First-principles data

* bare monoclinic ZrO2(-111), Br atom (bonded to 2 Zr of the surface) of reacted Br2 (split into Br (on Zr) and Br (on O and Zr)), coverage 0.75 per nm²: HSE06 ΔSCF on r2SCAN+rVV10 geometries (remark: its lab check passed, but had no case like this; other products may be lower) Br 3d5/2 BE (vs. E_vac of the adsorbate-free surface, one-point calibration to experiment) 73.47 eV